BeNaN (P6$_3$/mmc), (11$\bar{2}$2) surface plane | r2SCAN meta-GGA | IP: 2.42 eV
Pa$_3$TlO$_8$ (R$\bar{3}$m), (0001) surface plane | r2SCAN+rVV10 | IP: 6.03 eV
CuRbTe (Cmcm), (102) surface plane | r2SCAN meta-GGA | IP: 4.01 eV
LiTa3O8 (P21/c), (001) surface | r2SCAN meta-GGA | IP: 8.93 eV
Cu$_2$SiSe$_3$ (Cmc2$_1$), (100) surface plane | r2SCAN+rVV10 | IP: 4.95 eV
MgAg$_2$GeTe$_4$ (I$\bar{4}$2m), (001) surface plane | r2SCAN+rVV10 | IP: 5.16 eV
ordered InSb$_{0.25}$As$_{0.75}$ (Cmcm), (110) surface plane | r2SCAN+rVV10 | IP: 5.08 eV
Zr$_3$Ca$_2$O$_8$ (R$\bar{3}$m), (0001) surface plane | r2SCAN meta-GGA | IP: 4.47 eV
AlGeVO5 (Pnma), (010) surface | r2SCAN meta-GGA | IP: 6.46 eV
AlCoO$_3$ (P6$_3$/mmc), (0001) surface plane, no spin | r2SCAN meta-GGA | IP: 6.51 eV
B-Ta$_2$O$_5$, (111) surface plane | r2SCAN meta-GGA | IP: 7.62 eV
CsCa2Cl5 (P-1), (001) surface | r2SCAN+rVV10 | IP: 6.16 eV
alpha-PbO2-type SnO$_2$ (Pbcn), (110) surface plane | r2SCAN+rVV10 | IP: 7.49 eV; vs measured: SnO2 (P42/mnm): ionisation energy 7.9 eV (valence band maximum relative to vacuum)
NiGeO$_3$ (R$\bar{3}$), (0001) surface plane | r2SCAN+U | IP: 5.76 eV
Pb2SF2 (I4/mmm), (001) surface | r2SCAN+rVV10 | IP: 5.08 eV
Zn$_3$Na$_4$S$_5$ (Pnma), (001) surface plane | r2SCAN meta-GGA | IP: 4.08 eV
trigonal Se (P3121), (10-10) surface | r2SCAN+rVV10 | IP: 5.33 eV; vs measured: Se (P3121): ionisation energy 6 eV (photoemission threshold)
W$_2$TaAl$_2$LiN$_6$ (Cmcm), (310) surface plane | r2SCAN meta-GGA | IP: 4.04 eV
AsP (Pnma), (001) surface plane | r2SCAN+rVV10 | IP: 5.11 eV
Ga$_3$Be$_4$Ge$_2$As$_3$Te$_4$ (P222$_1$), (110) surface plane | r2SCAN+rVV10 | IP: 5.17 eV
LaC$_6$N$_9$ (Cmcm), (010) surface plane | r2SCAN meta-GGA | IP: 6.97 eV
Zn$_2$SbN$_3$ (Cc), (010) surface plane | r2SCAN+rVV10 | IP: 6.35 eV
Tm$_3$B$_5$O$_{12}$ (Pmna), (001) surface plane | r2SCAN meta-GGA (remark: 4f levels left out) | IP: 5.92 eV
CdSrB$_2$O$_5$ (P2$_1$/c), (100) surface plane | r2SCAN meta-GGA | IP: 6.07 eV